Crystal, Symmetry, Case, Functional, Remark, Result, measured
BaSrGe2O6, #225, -, PBEsol, -, atomic volume 11.5 Å³/atom, -
Ba4Y3BiO10 (barium yttrium bismuth oxide), #1, -, PBEsol, -, "lowest optical-branch frequency at the BZ center (negative for an imaginary mode) 35.03 cm⁻¹; relative permittivity εr (electronic contribution, averaged over directions) 3.990; long-wavelength refractive index n∞ averaged over polarisation directions 1.998", -
chalcopyrite CdGeAs2, -, at 2 GPa, r²SCAN, -, atomic volume 24.5 Å³/atom, -
Mg3ZnSe4, R-3m, -, PBEsol, -, elastic stiffness coefficient c13 39.56 GPa; elastic stiffness coefficient c33 127.9 GPa; elastic stiffness coefficient c44 40.71 GPa; νH 0.252; polycrystalline longitudinal sound velocity 5.095 km/s; shear sound speed (polycrystalline) 2.935 km/s, -
Hf3TaPd2Si4 (hafnium tantalum palladium silicide), #8, -, MACE-MPA-0 (machine-learned potential), -, arithmetic mean of the Voigt and Reuss shear moduli 96.21 GPa; E_VRH 245.2 GPa; frequency of the highest optical mode at Γ in the computed cell 419.9 cm⁻¹; excess enthalpy over a mechanical mixture of Immm Hf2PdSi2 and Immm Ta2PdSi2 7.357 meV per atom; νH 0.274; polycrystalline longitudinal sound velocity 5.378 km/s, -
Sr2MnO2Cl2, I4/mmm, -, r²SCAN, without LO-TO splitting, highest Γ-point phonon frequency 492 cm⁻¹, -
Pb7Se6Te, #160, -, PBEsol, doubtful, "relative permittivity εr (electronic contribution, averaged over directions) 8.430; long-wavelength refractive index n∞ averaged over polarisation directions 2.904", -
ZnBi2ZrO6 (zinc bismuth zirconium oxide), #146, -, TM, doubtful, mh* (harmonic average over directions) 1.464 m₀, -
intermetallic Zr4LiCu, #65, -, r²SCAN+SOC, -, density of states within about 0.2 eV of the Fermi energy 0.576 states/eV per atom, -
palmierite-type Ba3Nb2O8, R-3m, "-3% biaxial strain in the (10-10) plane, other dimensions held", r²SCAN, -, "lowest optical-branch frequency at the BZ center (negative for an imaginary mode) -55.99 cm⁻¹; relative permittivity εr (electronic contribution, averaged over directions) 3.684; long-wavelength refractive index n∞ averaged over polarisation directions 1.919", -
YLuAgO2 (yttrium lutetium silver oxide), #107, -, optPBE-vdW, -, formation energy per atom -2.62 eV/atom, -
Cs2TiI2Br4, I4/mmm, -, PBEsol, -, calculated band-gap energy 1.04 eV, Cs2TiI2Br4 (phase not stated): band gap = 1.38 eV